Simulation summary

HSE06 predicts that trigonal Mg₃Mn₃Se₄Te₂ in P3m1, No. 156 (+3% equibiaxial strain in (0001), other strain components zero) (remark: not the ground state; without LO-TO splitting) has a highest optical phonon frequency at Γ of 293 cm⁻¹. PET-OMat-S+D3(BJ) (machine-learned potential) gives cubic NaCaP in F4̄3m, No. 216 (remark: without LO-TO splitting) a highest optical phonon frequency at Γ of 243 cm⁻¹.